[r²SCAN] Al₂GeSe (No. 122), (001) plane strained biaxially by +3%: lattice parameter a = 5.895 Å, lattice parameter c = 11.25 Å, volumetric mass density = 3.493 g/cm^3, ⟨d_NN⟩ = 2.483 Å, minimum first-shell distance around Se = 2.581 Å, longest Se–X distance (X = first-shell neighbor) = 2.581 Å
[HSE06] CdZn₂Se₃ (No. 9): lattice parameter a = 7.153 Å, b-axis lattice constant = 12.42 Å, lattice parameter c = 7.137 Å, volumetric mass density = 5.325 g/cm^3, ⟨d_NN⟩ = 2.496 Å, conventional unit-cell parameter β = 109.2 °
[r²SCAN] AlN (No. 136), (110) plane strained biaxially by -2%: lattice parameter a = 5.261 Å, lattice parameter c = 3.036 Å, volumetric mass density = 3.241 g/cm^3, ⟨d_NN⟩ = 1.840 Å, minimum first-shell distance around N = 1.832 Å, longest N–X distance (X = first-shell neighbor) = 1.897 Å [measured: unstrained AlN (2H, P63mc): density = 3.26 g/cm³]
[r²SCAN] W₂MoGeC₄ (No. 156): lattice parameter a = 3.174 Å, lattice parameter c = 11.53 Å, volumetric mass density = 9.643 g/cm^3, ⟨d_NN⟩ = 1.991 Å, minimum first-shell distance around C = 1.945 Å, longest C–X distance (X = first-shell neighbor) = 2.094 Å